Ta at the [11̄00](112̄3) STGB in hcp Ru (tilt axis [11̄00], boundary plane (112̄3)), Ru-site substitution, d = 2.0 Å from the GB plane, GB area per solute 0.83 nm² by r2SCAN (remark: this method missed its lab check) -> segregation energy from a substitutional site in bulk Ru (negative if bound) -0.10 eV